Simulation summary

formula & space group & lab value & method & result \\
\hline
rhombohedral LiLaNCl & R3m, no. 160 & - & DFT-PBEsol & calculated density 4.154 g/cm³; mean nearest-neighbour (NN) spacing 2.148 Å; a 3.782 Å; c-axis length 18.91 Å; avg. NN distance at the Cl site (3 neighbors) 2.464 Å \\
cubic Au$_3$PS$_4$ & P$\bar{4}$3m, no. 215 & - & DFT-r2SCAN & calculated density 7.368 g/cm³; mean nearest-neighbour (NN) spacing 2.247 Å; a 5.529 Å; avg. NN distance at the Au site (4 neighbors) 2.513 Å \\
AlS & R-3m & - & r2SCAN+D3(BJ) & calculated density 2.260 g/cm³; mean nearest-neighbour (NN) spacing 2.306 Å; a 3.563 Å; c-axis length 23.67 Å; avg. NN distance at the S site (3 neighbors) 2.306 Å \\
hexagonal LaCu$_2$In$_3$ & P6/mmm, no. 191 & - & DFT-PBEsol & calculated density 8.121 g/cm³; mean nearest-neighbour (NN) spacing 2.813 Å; a 5.848 Å; c-axis length 4.215 Å; avg. NN distance at the In site (8 neighbors) 2.812 Å \\
hexagonal Cd$_5$Zn & P$\bar{6}$m2, no. 187 & - & DFT-r2SCAN & calculated density 8.453 g/cm³; mean nearest-neighbour (NN) spacing 2.952 Å; a 2.978 Å; c-axis length 16.05 Å; avg. NN distance at the Cd site (12 neighbors) 3.106 Å \\
trigonal MgCd$_2$Zn$_5$Te$_8$ & P3m1, no. 156 & - & DFT-r2SCAN & calculated density 5.374 g/cm³; mean nearest-neighbour (NN) spacing 2.687 Å; a 4.413 Å; c-axis length 29.25 Å; avg. NN distance at the Te site (4 neighbors) 2.718 Å \\
orthorhombic AgAuCuSbTe$_4$ & P222, no. 16 & - & DFT-r2SCAN & calculated density 7.602 g/cm³; mean nearest-neighbour (NN) spacing 2.740 Å; a 5.926 Å; cell length b 5.974 Å; c-axis length 6.174 Å; avg. NN distance at the Sb site (10 neighbors) 3.020 Å \\
cubic Ba$_2$InBiO$_6$ & Fm$\bar{3}$m, no. 225 & - & DFT-r2SCAN & calculated density 7.574 g/cm³; mean nearest-neighbour (NN) spacing 2.280 Å; a 8.476 Å; avg. NN distance at the In site (6 neighbors) 2.143 Å \\
monoclinic RbCsI$_2$S$_6$ & Pm, no. 6 & - & DFT-HSE06 & calculated density 3.118 g/cm³; mean nearest-neighbour (NN) spacing 2.568 Å; a 5.606 Å; cell length b 7.367 Å; c-axis length 8.570 Å; angle between the a and c axes of the conventional cell 91.07 ° \\
monoclinic Ca$_3$La$_3$AsP$_2$S$_3$ & Cm, no. 8 & - & DFT-HSE06 & calculated density 4.071 g/cm³; mean nearest-neighbour (NN) spacing 2.929 Å; a 7.315 Å; cell length b 12.67 Å; c-axis length 7.203 Å; angle between the a and c axes of the conventional cell 109.8 ° \\
tetragonal CaZnGa$_3$ & I$\bar{4}$m2, no. 119 & - & DFT-r2SCAN & calculated density 5.483 g/cm³; mean nearest-neighbour (NN) spacing 2.653 Å; a 4.181 Å; c-axis length 10.90 Å; avg. NN distance at the Zn site (8 neighbors) 2.763 Å \\
tetragonal KS$_8$ & I$\bar{4}$m2, no. 119 & - & DFT-PBEsol & calculated density 1.906 g/cm³; mean nearest-neighbour (NN) spacing 2.074 Å; a 6.971 Å; c-axis length 10.60 Å; mean distance between the S site and its first-shell neighbors 1.927 Å \\
hexagonal TaNiSi & P$\bar{6}$m2, no. 187 & - & DFT-r2SCAN & calculated density 11.04 g/cm³; mean nearest-neighbour (NN) spacing 2.418 Å; a 3.924 Å; c-axis length 3.021 Å; avg. NN distance at the Si site (3 neighbors) 2.265 Å \\
tetragonal MgO (magnesium oxide) & P4$_2$/mnm, no. 136 & MgO (periclase, Fm-3m): density = 3.584 g/cm³ (single crystal, 298 K) & DFT-r2SCAN & calculated density 2.711 g/cm³; mean nearest-neighbour (NN) spacing 1.951 Å; a 5.498 Å; c-axis length 3.267 Å; O–neighbour distance averaged over the 4 closest atoms 1.973 Å \\
tetragonal MnCo$_7$ & P4/mmm, no. 123 & - & DFT-PBEsol & calculated density 9.316 g/cm³; mean nearest-neighbour (NN) spacing 2.437 Å; a 4.902 Å; c-axis length 6.935 Å; avg. NN distance at the Co site (12 neighbors) 2.451 Å \\
AgNCS & P21/m & AgNCS (C2/c): density = 4 g/cm³ & rVV10 & calculated density 3.615 g/cm³; mean nearest-neighbour (NN) spacing 1.615 Å; a 4.175 Å; cell length b 6.466 Å; c-axis length 5.981 Å; angle between the a and c axes of the conventional cell 109.2 ° \\